{"compound": "MgZnBr4", "space_group": "Cmmm", "method": "PBE+D3", "remark": "doubtful; without LO-TO splitting", "highest Γ-point phonon frequency [1/cm]": 379}